Simulation summary

## α-quartz SiO2(0001) with a silanol number of 9.7 OH/nm² (all geminal), etch step (*O)2SiF2 + HCl(g) + H2O(g) → (*O)SiClF2 + *OH + H2O(g) (HCl breaking the Si-O back bond, with H2O as the proton's relay), supercell cross-section 1.44 nm²
HSE06-D3(BJ)//r2SCAN+rVV10 results
remark: not checked against measurements; a better way to the gas may need less
desorption energy of the gas-phase product: 0.56 eV

## otherwise clean Si(001)-(2×1) surface, reaction Ga(C2H5)2* → GaC2H5* + H* + C2H4(g) (β-hydride elimination; the group's β H atom goes to a surface Si atom that is three or more bonds from its site) at the two atoms of one dimer (Si-Ga(C2H5)2 and Si-H), periodic surface cell, 2.36 nm²
RPBE//r2SCAN+rVV10 results
remark: not checked against measurements; the surface rearranged as it relaxed
E_des of the gaseous product: 0.01 eV